DFT results

| Compound | Space group | Method | Remark | Ratio of the best direction's lattice thermal conductivity to the worst's at 600 K by the Boltzmann equation in r2SCAN | Lattice thermal conductivity in its worst direction at 600 K by the Boltzmann equation in r2SCAN [W/(m K)] | Mean lattice thermal conductivity in r2SCAN at 600 K [W/(m K)] |
|---|---|---|---|---|---|---|
| HfMoO4 | Cmmm | Boltzmann equation in r²SCAN | without scattering by electrons or spins | 2.11 | 5.27 | 7.84 |